crystal & space group & case & theory & result \\
\hline
BiLiSr & P6$_3$/mmc & - & LDA & min. optical phonon freq. at Γ (imag. as negative) 49.61 cm⁻¹ \\
Al$_7$Zn$_2$ & P$\bar{3}$1m & - & PET-OMat-S (machine-learned potential) & min. optical phonon freq. at Γ (imag. as negative) 88.08 cm⁻¹ \\
Ag$_3$BiCd$_2$O$_6$ & C2/m & (010) biaxial strain, ε = -1% & PBEsol & min. optical phonon freq. at Γ (imag. as negative) 31.02 cm⁻¹ \\
As2OSeS & P1 & -1.6% biaxial strain in the (010) plane & HSE06+D3(BJ) & min. optical phonon freq. at Γ (imag. as negative) 55.16 cm⁻¹ \\
ordered Cs$_{1.5}$Li$_{1.5}$Sb & R$\bar{3}$m & - & WC & min. optical phonon freq. at Γ (imag. as negative) 36.04 cm⁻¹ \\
MgGeP2 & I-42d & +2% biaxial strain in the (100) plane & r2SCAN & min. optical phonon freq. at Γ (imag. as negative) 115.2 cm⁻¹ \\
ordered Sc$_{0.75}$In$_{0.25}$N & I4/mmm & P = 3 GPa & r2SCAN & min. optical phonon freq. at Γ (imag. as negative) 177.9 cm⁻¹; directionally averaged lattice thermal conductivity κ$_L$ at room temperature 20.80 W m-1 K-1; in-plane (⊥ c) lattice thermal conductivity at room temperature 21.86 W m-1 K-1; lattice thermal conductivity parallel to c (300 K) 18.66 W m-1 K-1; isotopically pure lattice thermal conductivity κ$_{pure}$ at room temperature, averaged over x, y and z 20.82 W m-1 K-1 \\
CuNV$_2$Zr & P4/mmm & with the lattice vectors of ZrTi$_2$CuN & PET-OMAD-S (machine-learned potential) & min. optical phonon freq. at Γ (imag. as negative) 100.2 cm⁻¹ \\
Al$_3$GaN$_2$P$_2$ & P3m1 & - & PBEsol & min. optical phonon freq. at Γ (imag. as negative) 73.35 cm⁻¹ \\
ordered BaS$_{0.5}$Te$_{0.5}$ & P4/mmm & - & r2SCAN & min. optical phonon freq. at Γ (imag. as negative) 42.93 cm⁻¹ \\
AuTiZr$_2$ & P4/mmm & (100) biaxial strain, ε = +0.8% & PET-OMat-S (machine-learned potential) & min. optical phonon freq. at Γ (imag. as negative) 83.72 cm⁻¹ \\
BaMg2As2O8 & R-3 & at 1.5 GPa & PBEsol & min. optical phonon freq. at Γ (imag. as negative) 83.51 cm⁻¹; mean electronic dielectric constant ε$_∞$ 3.293; long-wavelength index of refraction (isotropic average) 1.815; birefringence n$_∥$ − n$_⊥$ relative to the optic axis -0.024 \\
NiAuBi3 & P21/m & - & HSE06 & min. optical phonon freq. at Γ (imag. as negative) 27.04 cm⁻¹ \\
K3Sc3Se2STe3 & Cm & +0.8% uniaxial strain along [100] & r2SCAN & min. optical phonon freq. at Γ (imag. as negative) 85.49 cm⁻¹; mean electronic dielectric constant ε$_∞$ 6.565; long-wavelength index of refraction (isotropic average) 2.562 \\
AlAsGaIn$_2$P$_3$ & Cm & (010) biaxial strain, ε = -0.5% & PBEsol & min. optical phonon freq. at Γ (imag. as negative) 59.99 cm⁻¹ \\
BaCuP$_3$Si$_2$ & P2$_1$/m & - & MACE-MPA-0 (machine-learned potential) & min. optical phonon freq. at Γ (imag. as negative) 43.63 cm⁻¹ \\
CuLiS$_4$Sc$_2$ & I$\bar{4}$2m & - & HSE12 & min. optical phonon freq. at Γ (imag. as negative) 81.88 cm⁻¹ \\
Mn$_4$NiPt$_3$ & P4/mmm & with the lattice vectors of Mn$_4$Co$_3$Ni & PBEsol & min. optical phonon freq. at Γ (imag. as negative) 89.20 cm⁻¹ \\
CuZn$_2$ & P4/nmm & - & HSE06 & min. optical phonon freq. at Γ (imag. as negative) 77.17 cm⁻¹ \\
S$_4$Se$_2$Sn$_2$Zr & Cm & - & PET-OMat-S+D3(BJ) (machine-learned potential) & min. optical phonon freq. at Γ (imag. as negative) 40.54 cm⁻¹ \\
SrNiTeO6 & P312 & +3.6% biaxial strain in the (0001) plane & r2SCAN & min. optical phonon freq. at Γ (imag. as negative) 124.0 cm⁻¹; mean electronic dielectric constant ε$_∞$ 5.040; long-wavelength index of refraction (isotropic average) 2.245 \\
CaSe$_2$Sn & R$\bar{3}$m & - & r2SCAN & min. optical phonon freq. at Γ (imag. as negative) 50.40 cm⁻¹ \\
PtSBr2 & P21/m & -2% biaxial strain in the (100) plane & rVV10 & min. optical phonon freq. at Γ (imag. as negative) 36.29 cm⁻¹ \\
Cl$_6$MgSn & R$\bar{3}$ & - & r2SCAN & min. optical phonon freq. at Γ (imag. as negative) 95.18 cm⁻¹ \\